Computed values

[DFT (r2SCAN)] Al2 Bi1 La1 O6 (P4/nbm): effective mass of electrons = 0.59 mₑ
[MACE-MPA-0 (machine-learned potential)] PtPd2CoSi4 (Pm): K0 = 162 GPa